r2SCAN gives the Cl-Cl pair (Cl on Mo's site) in Mo (Im-3m) (108-site supercell) (remark: the two sharing one site, which wasn't tried, may be lower) a Cl–Cl interatomic distance (most energetically favourable geometry identified) of 2.78 angstrom.